Crystal & Space group & System & Method & Remark & Spin density integrated over the atom's Voronoi cell [electrons] \\
\hline
o-HfO₂ & Pca2₁, No. 29 & Ti(Hf)-V(O) associate, charge +1, spin 1/2, on the O site with 4 Hf at a mean 2.18 Å, about C1 symmetry, nucleus: Ti with 6 O at 1.91 to 2.30 Å, part of the defect and with the most spin & r2SCAN on HSE06 geometries & the electron may be partly the host's own & 0.811 \\